{"compound": "Bi₂GeO₅ (310) surface", "space_group": "Cmc2₁, #36", "method": "r2SCAN", "ionization potential [eV]": 6.40}
{"compound": "Ta₂N₃F (101̄) surface", "space_group": "P2₁, #4", "method": "r2SCAN", "ionization potential [eV]": 6.45}
{"compound": "Na₃CuTa₄O₁₂ (100) surface", "space_group": "P4̄m2, #115", "method": "r2SCAN", "ionization potential [eV]": 3.46}
{"compound": "In₄GaN₅ (103̄) surface", "space_group": "P2₁, #4", "method": "r2SCAN", "ionization potential [eV]": 5.31}